r2SCAN run on Ca1 Pd1 Pt2 [R-3m] finished: avg. Bader vol. (Ca) = 13.0 Å^3, avg. Bader vol. (Pd) = 17.9 Å^3, avg. Bader vol. (Pt) = 21.1 Å^3
r2SCAN run on Zr2Pd2Cu2InAl [P-4m2] finished: avg. Bader vol. (Zr) = 13.8 Å^3, avg. Bader vol. (Pd) = 21.6 Å^3, avg. Bader vol. (Cu) = 16.0 Å^3, avg. Bader vol. (In) = 18.7 Å^3, avg. Bader vol. (Al) = 10.4 Å^3
r2SCAN run on YRuAl [Pnma] finished: avg. Bader vol. (Y) = 15.1 Å^3, avg. Bader vol. (Ru) = 30.8 Å^3, avg. Bader vol. (Al) = 10.7 Å^3
r2SCAN+rVV10 run on Al2 Br8 Ca1 [C2/c] finished: avg. Bader vol. (Ca) = 14.0 Å^3, avg. Bader vol. (Al) = 5.3 Å^3, avg. Bader vol. (Br) = 41.1 Å^3
r2SCAN run on Hf2 Mg1 Sc1 [P4mm] finished: avg. Bader vol. (Sc) = 16.4 Å^3, avg. Bader vol. (Mg) = 16.8 Å^3, avg. Bader vol. (Hf) = 29.2 Å^3
r2SCAN run on Cs2ReF7 [C2/c] finished: avg. Bader vol. (Cs) = 35.0 Å^3, avg. Bader vol. (Re) = 9.7 Å^3, avg. Bader vol. (F) = 15.0 Å^3
r2SCAN+U run on Bi1 Cr1 O6 Ta1 [Cmm2] finished: avg. Bader vol. (Bi) = 14.6 Å^3, avg. Bader vol. (Cr) = 8.0 Å^3, avg. Bader vol. (Ta) = 9.3 Å^3, avg. Bader vol. (O) = 13.0 Å^3
r2SCAN run on B2 CoAl finished: avg. Bader vol. (Co) = 17.8 Å^3, avg. Bader vol. (Al) = 4.9 Å^3